At the HSE06 on r2SCAN geometries level, an O atom (bonded to 2 Ga and 2 Zn; 2.75 Å from the defect) at interstitial H (charge -1; as H on metal; nearest metals Zn at 1.7 Å, Zn at 1.8 Å, Ga at 3.0 Å, Ga at 3.0 Å and Zn at 3.2 Å) in amorphous InGaZnO4 (remark: such values missed their lab check; a learned potential made the glass; usually not the lowest form at this charge) shows a ¹⁷O C_Q of 1.93 MHz.